Within PBE0-D3(BJ)//ωB97X-D3(BJ), the gas-phase dissociative ionization e⁻ + HfCp2(OMe)2 → HfCp(OMe)2 + Cp⁺ + 2 e⁻ (remark: not checked against measurements) is found to have a reaction threshold energy from thermochemistry at 0 K of 11.76 eV.

Within B2GP-PLYP-D3(BJ)//ωB97X-D3(BJ), dissociative electron attachment to gas-phase SiF2ClBr yielding Br⁻ and SiF2Cl (remark: not checked against measurements) is found to have a reaction threshold energy from thermochemistry at 0 K of 0.85 eV.